| Compound | Case | Method | Remark | Cu 2p3/2 binding energy (referenced to the Fermi level, calibrated to one measured line) [eV] | Cu 2p3/2 CLS relative to the substrate component [eV] |
|---|---|---|---|---|---|
| bare Cu(111) surface | surface Cu atom (bonded to 9 Cu, and to Mo of the adsorbate; 0.2 Å below the adsorbate-free surface's top heavy atom) beside the adsorbed product of the step MoCl5 → MoCl4* + Cl*, coverage 1.14 × 10¹⁴ cm⁻² | RPBE ΔSCF on r²SCAN+rVV10 geometries | its lab check passed, but had no case like this; the product may have lower forms | 932.95 | 0.14 |